First-principles data

optB88-vdW//r²SCAN+rVV10 gives the reaction O-H* + Ru(tmm)(CO)3 → O-Ru(CO)3(tmm·H)* (Ru(tmm)(CO)3 = tricarbonyl(trimethylenemethane)ruthenium) at a full inhibitor layer of acetic acid (bound by AcOH + OH* → C2H3O2* + H2O; 0.7 per nm²) on methylated amorphous SiO₂ with 2.8 Si-CH₃/nm² and 1.4 OH/nm² (model of SiOCH) (1.45 nm² supercell) (remark: not checked against measurements; one patch of a glass that a learned potential made; the slab may have a lower form) a ΔE‡ relative to the separated reactants of 1.85 eV, an activation energy from the adsorbed state of 2.53 eV, a shift of the transition-state energy by the inhibitor, inhibited less uninhibited surface, each at its best site of 1.63 eV and a reaction energy with the products still adsorbed, referenced to the separated reactants of 0.89 eV.

rev-vdW-DF2//r²SCAN+rVV10 predicts that the reaction Hf(OtBu)4 → C16H35HfO4* + H* (by C-H scission; Hf(OtBu)4 = tetrakis(tert-butoxo)hafnium) at a full inhibitor layer of pyridine (bound by pyridine → pyridine*; 2.5 per nm²), less one molecule per cell, on clean Ru(0001) surface (1.57 nm² supercell) (remark: not checked against measurements) has a ΔE‡ relative to the separated reactants of -0.03 eV, an activation energy from the adsorbed state of 0.70 eV, a shift of the transition-state energy by the inhibitor, inhibited less uninhibited surface, each at its best site of 1.52 eV and a reaction energy with the products still adsorbed, referenced to the separated reactants of -1.03 eV.

r²SCAN+rVV10 gives the reaction Ru(tmm)(CO)3 → Ru(tmm)(CO)2* + CO (Ru(tmm)(CO)3 = tricarbonyl(trimethylenemethane)ruthenium) at a full inhibitor layer of methanesulfonic acid (bound by MeSO3H + NH2* → CH3SO3* + NH3; 3.4 per nm²) on amorphous Si3N4 with 4.3 NH2 and 4.3 NH per nm² (1.16 nm² cell) (remark: not checked against measurements; from a constrained structure, not a true saddle; its edge-sharing tetrahedra may be unusually reactive; one patch of a glass that a learned potential made; the slab has a lower form) a ΔE‡ relative to the separated reactants of 3.24 eV, an activation energy from the adsorbed state of 3.91 eV and a shift of the transition-state energy by the inhibitor, inhibited less uninhibited surface, each at its best site of 2.32 eV.

r²SCAN+rVV10 predicts that the reaction HfCp(NMe2)3 → C11H22HfN3* + H* (by C-H scission; HfCp(NMe2)3 = (cyclopentadienyl)tris(dimethylamido)hafnium) at a full inhibitor layer of 1,2,4-triazole (bound by triazole → C2H3N3*; 2.7 per nm²) on clean W(110) surface (1.48 nm² supercell) (remark: not checked against measurements) has a ΔE‡ relative to the separated reactants of -0.39 eV, an activation energy from the adsorbed state of 0.82 eV and a shift of the transition-state energy by the inhibitor, inhibited less uninhibited surface, each at its best site of 2.83 eV.

r²SCAN+rVV10 gives the reaction [C6H6N]* + HfI4 → I* + [C6H6N]HfI3 at a full inhibitor layer of aniline (bound by aniline + OH* → C6H6N* + H2O; 4.2 per nm²), less one molecule per cell, on amorphous HfO₂ surface with an OH density of 6.7 nm⁻² (1.19 nm² supercell) (remark: not checked against measurements; from a constrained structure, not a true saddle; one patch of a glass that a learned potential made; the constraint may raise the top) a ΔE‡ relative to the separated reactants of 0.17 eV and an activation energy from the adsorbed state of 0.86 eV.

r²SCAN+rVV10 gives the reaction O-H* + MoCl5 → O-MoCl4* + HCl at a full inhibitor layer of 1,2,4-triazole (bound by triazole + OH* → C2H2N3* + H2O; 2.7 per nm²) on amorphous Al2O3 with 7.2 OH per nm² (1.11 nm² cell) (remark: not checked against measurements; one patch of a glass that a learned potential made; the slab has a lower form) a ΔE‡ relative to the separated reactants of -0.42 eV, an activation energy from the adsorbed state of 1.29 eV, a shift of the transition-state energy by the inhibitor, inhibited less uninhibited surface, each at its best site of 0.90 eV, a reaction energy with the products still adsorbed, referenced to the separated reactants of -1.31 eV and a reaction energy from the separated reactants to the separated products of -0.94 eV.